{"formula": "defect chalcopyrite HgAl2Se4", "xc": "PET-OMAD-S (machine-learned potential)", "elastic stiffness c44 [GPa]": 27.91, "isotropic Poisson ratio (VRH)": 0.268, "longitudinal sound velocity vl (polycrystalline) [km/s]": 3.391, "isotropic aggregate VS [km/s]": 1.909, "Debye temperature ΘD from the average sound velocity [K]": 215.4}